## tetragonal KScSe₄ [P4/nbm]
HSE06 hybrid DFT results
computed least direct gap: 1.67 eV
computed band gap with spin-orbit coupling: 0.90 eV

## orthorhombic Ca₂Pd₄Bi₃ [Cmce]
r2SCAN meta-GGA results
states at the Fermi level: 0.34 per eV per atom